Calculated properties

Zr3NiAl3Ge2 [P-62m] by r²SCAN -> optical dielectric constant (real part, 633 nm) 3.5, ε″(633 nm) 22
La2Cu3Al5 [Ibam] by r²SCAN -> optical dielectric constant (real part, 633 nm) 1.6, ε″(633 nm) 18
Zr2NiC [Cmcm] by r²SCAN -> optical dielectric constant (real part, 633 nm) 7.4, ε″(633 nm) 20
Rh4Cu3Sb [I4/mmm] by r²SCAN -> optical dielectric constant (real part, 633 nm) -1.3, ε″(633 nm) 22
Ba3Pt2Bi4 [C2/m] by r²SCAN+rVV10 -> optical dielectric constant (real part, 633 nm) 4.2, ε″(633 nm) 17
BaPdBi [P-6m2] by r²SCAN+rVV10 -> optical dielectric constant (real part, 633 nm) 0.71, ε″(633 nm) 15
AgNiTe4 [P2/m] by r²SCAN+rVV10 -> optical dielectric constant (real part, 633 nm) -17, ε″(633 nm) 20
CaZn4Ga3 [P4/mmm] by r²SCAN -> optical dielectric constant (real part, 633 nm) -0.52, ε″(633 nm) 12
Hf3Tc2In [P4/mmm] by r²SCAN -> optical dielectric constant (real part, 633 nm) 21, ε″(633 nm) 25
YPdGa4 [Cmcm] by r²SCAN -> optical dielectric constant (real part, 633 nm) -7.6, ε″(633 nm) 31
Zr5Ir6In [Immm] by r²SCAN -> optical dielectric constant (real part, 633 nm) 1.9, ε″(633 nm) 24
LaAu4Zn2 [I4/mmm] by r²SCAN -> optical dielectric constant (real part, 633 nm) -7.3, ε″(633 nm) 21